DFT results

Q: What does r2SCAN give for neutral Sb_Ga in Al2GaP2Sb (Imm2, #44) (30-atom cell)?
A: The average nearest-neighbor outward relaxation at the defect site is 0.251 angstrom and the max. displacement of host atoms is 0.421 angstrom.

Task: estimate the r2SCAN result for neutral V_Zr (site 2 of 2) in HfN4TaZr2 (P3m1, #156) (32-atom cell).
Answer: average nearest-neighbor outward relaxation at the defect site 0.084 angstrom and max. displacement of host atoms 0.085 angstrom

Task: estimate the r2SCAN result for neutral V_O (site 5 of 8) in Cd3Ga2GeO8 (Cm, #8) (28-atom cell).
Answer: average nearest-neighbor outward relaxation at the defect site -0.114 angstrom and max. displacement of host atoms 0.438 angstrom

Q: What does r2SCAN give for neutral Zr_Ni in NiSiZr (Pnma, #62) (24-atom cell)?
A: The average nearest-neighbor outward relaxation at the defect site is 0.171 angstrom and the max. displacement of host atoms is 0.196 angstrom.

Task: estimate the r2SCAN result for a neutral Hf vacancy in HfSnO4 (I-4m2) (30-atom cell).
Answer: average nearest-neighbor outward relaxation at the defect site 0.273 angstrom and max. displacement of host atoms 0.673 angstrom

Task: estimate the r2SCAN result for neutral V_Cs in cubic cesium cadmium chloride (40-atom cell).
Answer: average nearest-neighbor outward relaxation at the defect site 0.082 angstrom and max. displacement of host atoms 0.082 angstrom

Task: estimate the r2SCAN result for neutral V_Sb (site 1 of 8) in Al4GaIn3Sb8 (Pm, #6) (32-atom cell).
Answer: average nearest-neighbor outward relaxation at the defect site -0.274 angstrom and max. displacement of host atoms 0.680 angstrom

Task: estimate the r2SCAN result for neutral V_Sb (site 1 of 5) in Ga6PSb5 (P3m1, #156) (36-atom cell).
Answer: average nearest-neighbor outward relaxation at the defect site -0.271 angstrom and max. displacement of host atoms 0.480 angstrom